Calculated properties

crystal	case	functional	result
gaseous Si(CH2SiMe3)Cl3⁺	doublet, cation of: trichloro(trimethylsilylmethyl)silane	ωB97X-D3(BJ)	distance from the silicon centre to a ligand carbon atom 1.867 Å; length of the shortest bond between central Si and ligand Cl 2.003 Å; longest center-to-ligand Si–Cl distance 2.044 Å; smallest C-Si-Cl angle (at the central atom) 106 degrees; largest C-Si-Cl angle (at the central atom) 112 degrees; smallest Cl-Si-Cl angle (at the central atom) 108 degrees
second transition state in the aqueous cleavage of the Si-C bond of Si(OH)3-CH2SiH3 (a cluster model of SiC or SiCO) by OH⁻ with N(CH3)4⁺	3 further explicit waters, etchant at 1 mol/L, its parts already together, associative path; at this point: Si-C breaks and H transfer	B3LYP-D4/C-PCM	distance between the central Si and the leaving C 2.836 Å; imaginary frequency (absolute value) 186 1/cm
the gas-phase ligand exchange SiHCl3 + Al(C2H5)3 → SiCl3CH2CH3 + AlH(C2H5)2	-	ωB97X-D3(BJ)	r_Si–C (new bond in product 1) 1.84 Å; Mayer bond index for the Si-C bond formed in the first product 1.13; q_Hirshfeld(Si) in product 1 0.36 e; Al-H distance (new bond, second product) 1.60 Å; second-product Mayer bond order for the newly created Al–H bond 0.95; partial atomic charge of aluminum in the second product (Hirshfeld method) 0.54 e
first transition state in the aqueous cleavage of the Si-C bond of Si(CH2SiH3)F2-CH2SiH3 (a cluster model of SiC or SiCO) by OH⁻	3 further explicit waters, etchant at 1 mol/L, associative path; at this point: Si-O forms and H transfer	B3LYP-D4/C-PCM	distance between the central Si and the leaving C 1.851 Å; imaginary frequency (absolute value) 112 1/cm; length of the forming Si–O bond 2.422 Å; ∠(incoming group···central atom–leaving group) 82 °